Compound, Symmetry, Case, Functional, Remark, Result, experiment
Co₄PdFe, "Cm, No. 8", -, DFT (PBEsol), -, N(E) within ~0.2 eV of EF 1.047 states/eV per atom; spin polarization ratio near the Fermi energy -69.54 %; maximum local spin moment 2.546 μ_B, -
Co₄ZnIn₃, "P4/mmm, No. 123", -, r2SCAN meta-GGA, -, N(E) within ~0.2 eV of EF 0.552 states/eV per atom; polycrystalline shear modulus in the Voigt-Reuss-Hill approximation 76.56 GPa; VRH Young's modulus 198.1 GPa; c11 226.0 GPa; c12 127.0 GPa; c13 125.2 GPa, -
ScCuO3, R-3c, -, r2SCAN+SOC, -, N(E) within ~0.2 eV of EF 0.238 states/eV per atom, -
Zr₂IrNi₃, "R3̄m, No. 166", -, vdW-DF-C09, -, N(E) within ~0.2 eV of EF 0.901 states/eV per atom, -
HfPd₃Si₅, "Imm2, No. 44", -, DFT (PBEsol), -, N(E) within ~0.2 eV of EF 0.370 states/eV per atom, -
TiIr₂Ga, "I4/mmm, No. 139", uniaxial strain ε = -2% along [001], r2SCAN meta-GGA, -, N(E) within ~0.2 eV of EF 0.235 states/eV per atom; mean magnitude of the group velocity on the Fermi surface 7.377 10⁵ m/s; strain energy Es 4.568 meV atom⁻¹; uniaxial stress (tension positive) -5.259 GPa, -
Mn₂PtIn₃, "P4/mmm, No. 123", in the unit cell of Mn₂NiIn₃, r2SCAN meta-GGA, -, N(E) within ~0.2 eV of EF 0.463 states/eV per atom; spin polarization ratio near the Fermi energy -37.69 %; maximum local spin moment 3.612 μ_B, -
FePd₆Au, "P4/mmm, No. 123", in the unit cell of FePd₆Ni, TM, -, N(E) within ~0.2 eV of EF 0.873 states/eV per atom; spin polarization ratio near the Fermi energy -28.70 %; maximum local spin moment 3.247 μ_B, -
V2CrB6, P6/mmm, -, rSCAN, -, N(E) within ~0.2 eV of EF 0.370 states/eV per atom; spin polarization ratio near the Fermi energy -2.87 %; maximum local spin moment 2.108 μ_B, -
RuCo₂Ni, "Cm, No. 8", +1.5% (010) biaxial strain, DFT (PBEsol), -, "N(E) within ~0.2 eV of EF 1.441 states/eV per atom; mean magnitude of the group velocity on the Fermi surface 2.452 10⁵ m/s; spin polarization ratio near the Fermi energy -9.88 %; maximum local spin moment 1.420 μ_B; average in-plane normal stress (+ tensile, − compressive) 6.265 GPa", -
WMo₂Te₆, "C2/m, No. 12", +2.4% (001) biaxial strain, HSE06 hybrid DFT, "doubtful: the average over energy may be far from the value at the Fermi level itself, and can even change the other way", N(E) within ~0.2 eV of EF 0.419 states/eV per atom, -
MnAl, P4/mmm, +1.5% uniaxial strain along [110], OFR2, doubtful: the cell isn't fully relaxed, N(E) within ~0.2 eV of EF 0.495 states/eV per atom; mean magnitude of the group velocity on the Fermi surface 4.871 10⁵ m/s; spin polarization ratio near the Fermi energy -37.93 %; maximum local spin moment 2.456 μ_B; strain energy Es -3.093 meV atom⁻¹; uniaxial stress (tension positive) 2.119 GPa, "unstrained MnAl (τ, P4/mmm): ordered moment 1.94 μB (for Mn)"